First-principles data

Formula & Symmetry & Case & Theory & Atomic volume [Å³ per atom] \\
\hline
Ag2BiSb & P-6m2 & - & r2SCAN & 25 \\
C5 Hf4 Ta1 & R$\bar{3}$m, no. 166 & +1% (10$\bar{1}$0) biaxial strain & PBEsol & 12 \\
Ag2 In1 Sn1 & Cmmm, no. 65 & -1% (010) biaxial strain & PET-MAD-S 1.6 (machine-learned potential) & 21 \\
Na2Nb2O3Se3 & R3 & - & PBE & 19 \\